Hf₄O₂SZn in P-6m2 | r²SCAN | density of electronic states g(E) within roughly 0.2 eV on either side of the Fermi level: 0.604 states/eV per atom
HfTiOS in P-3m1 | LDA | density of electronic states g(E) within roughly 0.2 eV on either side of the Fermi level: 0.582 states/eV per atom
Tl2Ga2STe3 in P3m1 | r²SCAN+D3(BJ) | volume: 31 Å³ per atom
scandium manganese niobium oxide Sc₂MnNbO₇ in Cm | r²SCAN | volume: 13 Å³ per atom
potassium lanthanum tin fluoride KLaSnF₆ in P3 | r²SCAN (remark: without LO-TO splitting) | highest phonon wavenumber at q = 0 (without LO–TO splitting): 395 cm^-1
manganese zirconium fluoride MnZrF₆ in R-3 | r²SCAN+rVV10 | total magnetic moment per atom: 0.6 μB/atom
Sc-Co-Ni-Pt compound Sc₃CoNiPt in I4/mmm | HISS (remark: doubtful) | formation energy referenced to the P4/mmm phases of Sc₃CoNi₂ and Sc₃CoPt₂: -31.59 meV per atom
ordered SnS₁.₇₅Se₀.₂₅ in R3m, at 6 GPa | r²SCAN | min. optical phonon freq. at Γ (imag. as negative): 59.00 cm^-1 | lattice thermal conductivity at 300 K, averaged over x, y and z: 8.413 W/(m·K) | in-plane (⊥ c) lattice thermal conductivity at 300 K: 8.128 W/(m·K) | c-axis lattice thermal conductivity at 300 K: 8.983 W/(m·K) | orientation-averaged phonon thermal conductivity at 300 K for isotopically pure material: 8.606 W/(m·K)
Nb-Mo-Ir-Al compound NbMoIr₂Al₄ in P-4m2 | PET-OMat-S (machine-learned potential) | elastic modulus C11: 161.9 GPa | elastic modulus C12: 166.0 GPa | elastic modulus C13: 123.1 GPa | elastic modulus C33: 228.1 GPa | elastic modulus C44: 61.21 GPa
ordered GeSSe₀.₅Te₀.₅ in P3m1 | optB88-vdW (remark: without LO-TO splitting) | highest phonon wavenumber at q = 0 (without LO–TO splitting): 341 cm^-1
Ti-Fe-Au compound TiFe₄Au in F-43m | MACE-MPA-0 (machine-learned potential) (remark: without LO-TO splitting) | highest phonon wavenumber at q = 0 (without LO–TO splitting): 229 cm^-1
hafnium zinc germanide HfZn₂Ge in P4/mmm | HSE06 | calculated E_g: 0.0 eV
ordered Mg₀.₇₅Zn₀.₂₅Se in R-3m, at 5 GPa | HSE06 | calculated minimum vertical band gap: 2.319 eV
C₂N₄NbZr₅ in Amm2 | r²SCAN | density of electronic states g(E) within roughly 0.4 eV on either side of the Fermi level: 0.501 states/eV per atom
Si3CSn2 in Imm2, -1.5% biaxial strain in the (100) plane | HSE06 | volume: 20 Å³ per atom
Sr2Bi2O2S3 in C2/m | HSE06 | ΔE_f: -1.6 eV/atom
Au2InSn7 in P1 | r²SCAN | mean In–neighbor distance (4 nearest neighbors): 2.971 Å
inverse perovskite OSnSr₃ | MACE-MPA-0+D3(BJ) (machine-learned potential) | min. optical phonon freq. at Γ (imag. as negative): 79.12 cm^-1
Ta-Pd-In compound TaPd₆In in P4/mmm | HSE06 | calculated E_g: 0.0 eV
Rb2AuI in R-3m | GGA-PBEsol | arithmetic mean of the Voigt and Reuss shear moduli: 5.07 GPa | E_VRH: 13.16 GPa | elastic modulus C11: 17.46 GPa | elastic modulus C12: 6.07 GPa | elastic modulus C13: 9.18 GPa
ordered In₀.₅Al₀.₅Te in Pnma | GGA-PBEsol | calculated density: 5.433 g/cm³ | ⟨d_NN⟩: 2.751 Å | cell length a: 8.221 Å | b lattice parameter: 4.369 Å | lattice parameter c: 13.51 Å | average distance from the Te site to its first coordination shell: 2.676 Å
Pt-Ni compound Pt₇Ni₂ in P-31m, +1.6% biaxial strain in the (11-20) plane | HSE12s (remark: doubtful) | elastic strain energy: 8.192 meV per atom | average in-plane normal stress (+ tensile, − compressive): 5.475 GPa
Pt-Ag-Cu compound PtAgCu₂ in Cmmm | GGA-PBEsol | ΔE_f: -0.1 eV/atom
MgCu2SiSTe3 in Cm | DD-r²SCANH | calculated minimum vertical band gap: 1.927 eV